Crystal; Symmetry; Case; Method; Remark; Result
Si(001) with an overlayer of SiO₂; -; "O atom (bonded to 2 Si at 1.64 to 1.65 Å with an angle of 153°; 3.9 Å from the defect's centre; 0.3 Å into the Si from the interface) at a Si dangling bond (backed by three Si, a model of the Pb1 centre) with added S (charge 0; spin moment 1 μB; 0.3 Å into the Si from the interface) in a stack"; PBEsol ΔSCF on HSE06 geometries; "atoms' shifts narrowly missed their lab check; one small model of the interface; the mean of any spin-split line; includes this model's interface dipole"; O 1s binding energy shift relative to the average inside the defect-free amorphous SiO₂ -1.35 eV
a-Ga-Zn-O (cation ratio Ga:Zn = 1:1); -; "Zn atom (bonded to 4 O; 2.38 Å from the defect) at an O vacancy holding two H (charge +2; as one H on metal and a hydroxyl; the missing O was bonded to 2 Ga and 1 Zn; nearest metals Ga at 1.8 Å, Zn at 2.2 Å, Ga at 2.9 Å, Zn at 3.1 Å and Ga at 3.2 Å)"; DFT (r2SCAN); "such values missed their lab check; a learned potential made the glass"; "⁶⁷Zn quadrupole coupling constant (C_Q) 17.4 MHz; quadrupolar asymmetry 0.76"
Hf₂Si₂O₅N₂ with an amorphous structure; -; reaction Si-O + HBr → Si-Br + H-O of one molecule with one Si-O bond, at one 1.6 Å bond picked for a low transition state and for a low product, with the attacked Si bonded to 3 O and 1 N, and the leaving O to 1 Si and 1 Hf at an angle of 137° to the bond; r2SCAN on r2SCAN+rVV10 geometries; "barely checked against measurements; a learned potential made the glass; probably about 0.2 eV too low, to judge by coupled cluster on molecules; the search is unsure in glasses with a metal; the highest of 2 saddles; the attacked bond doesn't fully break"; ΔE‡ (relative to the separated gas molecule and glass) 1.26 eV
hydroxylated α-cristobalite SiO₂(101) (single silanols, 4.9 OH/nm²); -; "band of the O-H stretch of OH bonded to Zr (the 2nd highest in wavenumber of 3 such; one mode per cell) at the reacting site before the step Zr-O-H* + HfCl4 → Zr-O-HfCl3* + HCl (earlier: ZrCl4 binds at O-H and loses Cl as HCl, then H2O replaces the grafted group's Cl with OH, releasing HCl (three times)), 1.6 nm² cell"; r2SCAN+rVV10; such values missed their lab check in r2SCAN+rVV10; "harmonic frequency ω 3841 cm-1; Morse estimate of the anharmonic vibrational wave number 3655 cm-1; harmonic band position after H → D exchange 2797 cm-1"
RuCp2 adsorbed on bare Pd(111); -; coverage 0.95 per nm², intact; rev-vdW-DF2; "the same calculation in r2SCAN+rVV10 missed its lab check; partly dissociated, with a bond stretched by over 18%"; energy of adsorption, negative when adsorption is favorable -1.35 eV
the aqueous cleavage of the Si-C bond of Si(OH)3-C6H5 (a cluster model of a low-k film, as made or after a plasma) by water; -; 3 further explicit waters, in pure water, an alternative to the lowest path found, direct path with no adduct; ωB97M-V/C-PCM//B3LYP-D4; this method missed its lab check; overall free-energy barrier ΔG‡ (25 °C, largest climb from the reactants or any earlier minimum) 175.8 kJ/mol
grain boundary diffusion of N along the Σ3(112)[11̄0] symmetric tilt boundary of fcc Cu; -; -; DFT-PBEsol; the same calculation in r2SCAN missed its lab check; Em of interstitial N along [11̄0] 0.33 eV
cation-codoped polar orthorhombic HfO₂ containing La (12.5% of cation sites) and Mo (6.25% of cation sites); -; stress-free, one quasi-random Hf26La4Mo2O64 cell, single domain, axis 1 the long one and 3 along the polarization as counted from fluorite; DFT (LDA); not checked against measurements; d33,f (clamped film, along c) -5.29 pm/V
a-Ga-Zn-O (cation ratio Ga:Zn = 5:1); -; "10 O atoms (those within 4 Å of the defect) at an O vacancy (charge +2; the missing O was bonded to 2 Ga and 1 Zn; nearest metals Zn at 2.1 Å, Ga at 2.4 Å, Ga at 2.6 Å, Ga at 2.9 Å and Ga at 3.2 Å)"; DFT (r2SCAN); "not checked against measurements; a learned potential made the glass; without the cell's charged background, about 0.2 eV higher per unit of positive charge"; average defect-induced change in the initial-state O 1s binding energy of the same atoms 0.28 eV
bixbyite indium oxide; Ia3̄; Zn(In)–Zr(In) complex, in its lowest form at each charge; hybrid DFT (HSE06); "the pair may not be bound; the supercell may bias an open shell's anisotropy; not checked against measurements"; "minimum eigenvalue of the elastic dipole tensor P(q = +2), electron chemical potential at the VBM (positive for a defect that expands the host) -3.4 eV; intermediate principal value of the elastic dipole tensor (positive = expansive) for charge state +2, Fermi level at the VBM -1.7 eV; maximum principal elastic dipole, charge +2, EF − E_VBM = 0 (positive for expansion) 2.1 eV"
O vacancy with added N near the interface of amorphous Al₂O₃ on ZnO(112̄0); -; 0.5 Å into the ZnO from interface 1; HISS; "one site in one model; a metastable level in HSE06; includes a wider rearrangement of the stack; the same calculation in HSE06 missed its lab check"; energy of the +3/+2 transition level relative to the valence-band edge of ZnO 2.35 eV
titanium monosilicide (TiSi); Pnma; calcium diffusion by exchange with a vacancy, on Si's site, paired with a vacancy of Si, axes b < c < a; DFT (r2SCAN); "not checked against measurements; the host rearranges differently round the pair and the lone vacancy; in the lowest pair an atom of Ti has filled the Si vacancy and left its own site empty"; solute–vacancy binding energy (positive = attractive) 1.79 eV
pre-reaction complex for the gas-phase abstraction reaction WOCl₄ + GeH₃ → WOCl₃ + GeH₃Cl; -; doublet; PW6B95-D3(BJ)//ωB97X-D3(BJ); "not checked against measurements; strong spin-orbit coupling is left out"; ΔH_298 with respect to the isolated reactants -31.8 kJ/mol
Ag-doped Σ7 (0001) twist grain boundary of hcp Ru; -; 0.75 solute atoms per nm²; RPBE; the same calculation in r2SCAN missed its lab check; ΔE_seg of the lowest-energy segregation site vs. the most stable bulk Ru site (negative = favourable) -0.71 eV
amorphous InGaZnO_x (In/Ga/Zn molar ratio 1/2/1); -; "Zn atom (bonded to 4 O; 3.10 Å from the defect) at an O vacancy holding one H (charge +1; as H on metal; the missing O was bonded to 1 In and 2 Ga; nearest metals Ga at 1.7 Å, In at 2.7 Å, Ga at 2.9 Å, Ga at 3.0 Å and Zn at 3.1 Å)"; DFT (r2SCAN); "not checked against measurements; a learned potential made the glass; without the cell's charged background, about 0.2 eV higher per unit of positive charge; with the core hole its sign may differ"; "ΔEB(Zn 1s, initial state) with respect to the pristine-film Zn average 0.18 eV; defect-induced initial-state shift in the Zn 1s binding energy of the same atom -0.15 eV"
reaction MoH2Cp2* → MoH2(cyclo[CCHCHCHCH])(Cp)* + H* on Mo(321) precovered with 10.8 NH per nm²; -; 1.67 nm² cell; harmonic transition-state theory on optB88-vdW//rev-vdW-DF2; "the same calculation in rev-vdW-DF2 missed its lab check on clean surfaces' barriers; a pose with a barely broken bond is lower; an adsorbed state may be short-lived; may be too fast, as any rise to the separated fragments isn't counted"; "log10(k1/s⁻¹), forward step, T = 200 °C 0.4; log10(k1/s⁻¹), forward step, T = 300 °C 2.3; log10(k1/s⁻¹), forward step, T = 400 °C 3.7"
bare AlN(10-10); -; "C atom (in C9H24HfN3; bonded to 3 H and N; C-N 1.47 Å) of reacted Hf(NEtMe)4 (split into C9H24HfN3 (on Al and N) and C3H8N (on Al)), coverage 0.59 per nm²"; r2SCAN ΔSCF on r2SCAN+rVV10 geometries; "its lab check passed, but had no case like this; other products may be lower"; C 1s binding energy (referenced to the vacuum level of the adsorbate-free surface, calibrated to one measured line) 290.24 eV
ferroelectric orthorhombic hafnium oxide; -; N(O)–Sc(Hf) complex, charge +2, at a 3-fold site of O, C1 symmetry; DFT (r2SCAN); -; "average distance between the defect N atom and 2 neighboring O atoms 1.468 Å; net μ_spin 0 μ_B"
rhombohedral lanthanum aluminate; R3̄c; Ni(Al) center, net spin 1 μB at charge 0 and 2 μB at charge -1; hybrid DFT (HSE06); such values missed their lab check; emission FWHM at 0 K for electron capture in charge state 0 0.60 eV
the reaction AlHF2* → AlHF* + F* on Al-terminated Ni2Al3(10-11); -; -; RPBE//rev-vdW-DF2; this method puts whole depositions too far uphill; ΔrE for separately adsorbed species 0.03 eV
reaction Zr(CH3)Cp2* → Zr(CH3)(Cp)* + (Cp)* on Al-terminated D023-ZrAl3(110); -; -; r2SCAN+rVV10//rev-vdW-DF2; this method puts whole depositions too far uphill; ΔrE for separately adsorbed species -0.44 eV
initially bare amorphous Al₂O₃ surface at an adsorbed HCl coverage of 7.2 nm⁻²; -; removal of one surface atom as H2O(g), 1.11 nm² cell; HSE06//r2SCAN+rVV10; "not checked against measurements; a rebuilt layer, which a real surface needn't reach; an upper bound; one patch of a glass that a learned potential made"; E_removal (easiest site found, any ligands from the surface) 0.91 eV
gaseous InCl3(AsH3); -; name: (arsine)trichloroindium; binary-encounter-Bethe (BEB) theory on G0W0 levels//ωB97X-D3(BJ); not checked against measurements; "total ionization cross section at an incident electron energy of 100 eV 18.4 Å²; total ionization cross section at an incident electron energy of 200 eV 14.4 Å²; total ionization cross section at an incident electron energy of 500 eV 8.38 Å²; total ionization cross section at an incident electron energy of 1000 eV 5.07 Å²"
diffusion of subsurface H toward the Si-terminated Mo₃Si(110) surface; -; 1.5 H atoms/nm², from its most stable site 2.15 to 4.3 Å deep to that up to 2.15 Å deep; RPBE on rescaled rev-vdW-DF2 geometries; "not checked against measurements; not the effective barrier, as the route passes a lower minimum that would trap the atom"; saddle-point energy relative to the initial site, ZPE not included 0.39 eV